Computed values

Calculations on NiCuAl2 (P-6m2) with r2SCAN yield a density of states within about 0.2 eV of the Fermi level of 0.367 states/eV per atom, a mean Fermi velocity of 6.016 10⁵ m/s, a Drude plasma energy (mean over directions) of 6.125 eV, a Drude plasma energy (in the basal plane) of 5.425 eV, a Drude plasma energy (along c) of 7.327 eV and a resistivity times mean free path, ρλ (mean over directions) of 10.31 10⁻¹⁶ Ω m².
With r2SCAN, we obtain for hafnium molybdenum carbide (HfMoC2) (P6_3/mmc, #194) a density of states within about 0.2 eV of the Fermi level of 0.030 states/eV per atom.
Calculations on AuAs (I4/mmm) with r2SCAN yield a density of states within about 0.2 eV of the Fermi level of 0.332 states/eV per atom, a mean Fermi velocity of 11.16 10⁵ m/s, a Drude plasma energy (mean over directions) of 7.822 eV, a Drude plasma energy (in the basal plane) of 9.405 eV, a Drude plasma energy (along c) of 2.579 eV and a resistivity times mean free path, ρλ (mean over directions) of 10.01 10⁻¹⁶ Ω m².
With rev-vdW-DF2, we obtain for the Pd-Zn compound Pd3Zn (Pmmm, #47) (remark: doubtful: the average over energy may be far from the value at the Fermi level itself, and can even change the other way) a density of states within about 0.2 eV of the Fermi level of 1.004 states/eV per atom.
Calculations on zirconium hafnium aluminum carbide (ZrHf3Al2C2) (P3m1, #156) (lattice parameters set to ZrNb3Al2C2 values) with r2SCAN+rVV10 yield a density of states within about 0.2 eV of the Fermi level of 0.327 states/eV per atom.
With GAM, we obtain for the Zr-Zn compound ZrZn7 (Fm-3m, #225) a density of states within about 0.2 eV of the Fermi level of 0.796 states/eV per atom.
Calculations on the La-Ni-Sn compound La2Ni2Sn (Immm, #71) (lattice parameters set to La2Pd2Sn values) with PBEsol yield a density of states within about 0.2 eV of the Fermi level of 0.558 states/eV per atom, a Drude plasma energy (mean over directions) of 2.571 eV and a resistivity times mean free path, ρλ (mean over directions) of 29.14 10⁻¹⁶ Ω m².
Calculations on V2In (I4/mmm) with PBEsol yield a density of states within about 0.2 eV of the Fermi level of 0.710 states/eV per atom, a mean Fermi velocity of 3.443 10⁵ m/s, a shear modulus (Hill average) of 90.83 GPa, a Young's modulus (Hill average) of 226.0 GPa, an elastic constant C11 of 248.2 GPa and an elastic constant C12 of 119.2 GPa.
Calculations on the Ni-Cu-In compound NiCu3In2 (P-3m1, #164) (+2.4% equibiaxial strain in (10-10), other strain components zero) with PBEsol yield a density of states within about 0.2 eV of the Fermi level of 0.313 states/eV per atom, an energy relative to the unstrained cell of 13.74 meV/atom and a mean in-plane stress, positive in tension of 6.152 GPa.
Calculations on the Cu-Ni-In compound CuNiIn3 (P3m1, #156) (lattice parameters set to PdNiIn3 values) with HSE06 yield a density of states within about 0.2 eV of the Fermi level of 0.207 states/eV per atom.
Calculations on NiAs-type SnCu (P63/mmc) (+2.4% biaxial strain in the (10-10) plane) with r2SCAN yield a density of states within about 0.2 eV of the Fermi level of 0.323 states/eV per atom, a mean Fermi velocity of 11.76 10⁵ m/s, an energy relative to the unstrained cell of 8.314 meV/atom and a mean in-plane stress, positive in tension of 2.923 GPa.
With PBEsol, we obtain for rock-salt ScN (Fm-3m) (+1.5% uniaxial strain along [111]) a density of states within about 0.2 eV of the Fermi level of 0.031 states/eV per atom, an energy relative to the unstrained cell of 3.039 meV/atom and a uniaxial stress, positive in tension of 6.049 GPa.
With r2SCAN+SOC, we obtain for the W-Mo compound W3Mo5 (C2, #5) (lattice parameters set to Ta3Mo5 values) a density of states within about 0.2 eV of the Fermi level of 0.492 states/eV per atom.
Calculations on anti-CdI2-type Ti2O ([11-20], [1-100] shear strain component = +1.5%) with PBEsol yield a density of states within about 0.2 eV of the Fermi level of 0.363 states/eV per atom, a mean Fermi velocity of 3.675 10⁵ m/s, an energy relative to the unstrained cell of 1.085 meV/atom and a shear stress of 1.953 GPa.
Calculations on titanium tin carbide (Ti2SnC) (R3m, #160) with vdW-DF2 yield a density of states within about 0.2 eV of the Fermi level of 0.487 states/eV per atom and a mean Fermi velocity of 4.166 10⁵ m/s.
Calculations on tin germanide (SnGe5) (Imm2, #44) ((010) biaxial strain, ε = +1.5%) with PBEsol yield a density of states within about 0.2 eV of the Fermi level of 0.050 states/eV per atom, an energy relative to the unstrained cell of 4.571 meV/atom and a mean in-plane stress, positive in tension of 1.921 GPa.